Simulation summary

ordered Pd2Al1.5Ga1.5 (space group Pc, no. 7)
functional: PET-OMAD-S (machine-learned potential)
volume per atom: 15.9 Å³/atom

GaScB6N8 (space group Pmm2, no. 25), P = 1 GPa
functional: r²SCAN+rVV10
volume per atom: 9.6 Å³/atom

Nb2Mo5 (space group C2/m, no. 12)
functional: HSE
volume per atom: 16.0 Å³/atom

TaAsP (space group P2/c, no. 13), uniaxial strain ε = +1.6% along [010]
functional: PET-MAD-S 1.6 (machine-learned potential)
volume per atom: 17.2 Å³/atom